| crystal | space group | case | theory | remark | result |
|---|---|---|---|---|---|
| tetragonal VPd9Sn2 | P4/mmm | tin-site silicon, 1 in 4 | MS-PBEl | doubtful | net spin moment of the cell 2.361 μB |
| triclinic SnBGe10 | P1 | far pair | GGA-PBEsol | - | computed gap between filled and empty levels 0.000 eV |